Calculated properties

* La6Gd2O11 [P63mc]: r²SCAN theoretical density 6.65 g/cm^3, energy of cohesion 6.84 eV per atom
* Sn2NbTe6 [Pc]: r2SCAN+rVV10 theoretical density 6.52 g/cm^3, formation energy with respect to competing phases 32 meV per atom, energy of cohesion 3.50 eV per atom, electronic density of states at the Fermi level N(E<sub>F</sub>) 0.22 per eV per atom
* Ca2 Co1 Fe2 N3 [Fddd, No. 70]: r²SCAN theoretical density 4.34 g/cm^3, formation energy with respect to competing phases 104 meV per atom, energy of cohesion 4.63 eV per atom, electronic density of states at the Fermi level N(E<sub>F</sub>) 0.11 per eV per atom
* Cu1 Si1 Zr2 [P2<sub>1</sub>/c, No. 14]: r²SCAN theoretical density 6.48 g/cm^3, formation energy with respect to competing phases 67 meV per atom, energy of cohesion 5.57 eV per atom, electronic density of states at the Fermi level N(E<sub>F</sub>) 0.79 per eV per atom
* Ge1 Sb2 Zn1 [Pmma, No. 51]: r2SCAN+rVV10 theoretical density 5.65 g/cm^3, formation energy with respect to competing phases 38 meV per atom, energy of cohesion 2.84 eV per atom, electronic density of states at the Fermi level N(E<sub>F</sub>) 0.08 per eV per atom
* C1 Mn2 Mo3 [P2<sub>1</sub>, No. 4]: r²SCAN theoretical density 8.26 g/cm^3, formation energy with respect to competing phases 202 meV per atom, energy of cohesion 5.02 eV per atom, electronic density of states at the Fermi level N(E<sub>F</sub>) 0.67 per eV per atom
* La1 Si1 Sr2 [P2<sub>1</sub>/c, No. 14]: r²SCAN theoretical density 3.58 g/cm^3, formation energy with respect to competing phases 21 meV per atom, energy of cohesion 3.45 eV per atom, electronic density of states at the Fermi level N(E<sub>F</sub>) 0.46 per eV per atom
* strontium sulfate [I4<sub>1</sub>/a, No. 88]: r²SCAN theoretical density 3.98 g/cm^3, energy of cohesion 5.07 eV per atom; vs lab value: SrSO4 (celestine, Pnma): density = 3.96 g/cm³